First-principles data

anatase TiO2 in I41/amd, Co on Ti's site, charge -1, spin 2, about Cs symmetry, nucleus: Ti with 6 O at 1.92 to 1.99 Å, 3.7 Å from the atom with the most spin by PBEsol on HSE06 geometries (remark: hardly checked against measurements for such a metal) => ⁴⁷Ti Fermi contact term a_iso -1.03 MHz, axial component of the ⁴⁷Ti hyperfine tensor, (A∥ − a_iso)/2 -0.40 MHz
antiferrodistortive O3SrTi, Rh atom occupying a Ti lattice site (Rh_{Ti}), charge +1, spin 1, about C1 symmetry, nucleus: Ti with 6 O at 1.85 to 2.14 Å, 3.99 Å from the atom with the most spin, mean of 2 alike by HSE (remark: hardly checked against measurements for such a metal; some of the distortion may be the host's own) => ⁴⁷Ti Fermi contact term a_iso 0.55 MHz, axial component of the ⁴⁷Ti hyperfine tensor, (A∥ − a_iso)/2 -0.02 MHz
4H-CSi in P63mc, #186, Ti atom occupying a Si lattice site next to an As atom occupying a Si lattice site (Ti_{Si}–As_{Si}), 4H polytype, charge 0, spin 1/2, on the hexagonal site of Si and the quasi-cubic site of Si, about Cs symmetry, nucleus: Ti with 4 C at 2.01 to 2.13 Å, part of the defect and with the most spin by DD-PBE0 on HSE06 geometries (remark: transition-metal guests' couplings missed their lab check; much of the isotropic part may be the PAW potential's error; the orbital term is left out, and may be large) => ⁴⁷Ti Fermi contact term a_iso 25.4 MHz
HfZrO4 in Pc, Al on Hf's site next to Ti on Hf's site, polar orthorhombic phase, Hf and Zr in alternate (001) planes, charge 0, spin 1/2, about C1 symmetry, nucleus: Ti with 7 O at 1.84 to 2.71 Å, part of the defect, 2.71 Å from the atom with the most spin by r²SCAN on HSE06 geometries (remark: transition-metal guests' couplings missed their lab check; a lower, rearranged state exists; in a test radical the isotropic part was over 25% off the all-electron value) => ⁴⁷Ti Fermi contact term a_iso 1.44 MHz, axial component of the ⁴⁷Ti hyperfine tensor, (A∥ − a_iso)/2 -0.06 MHz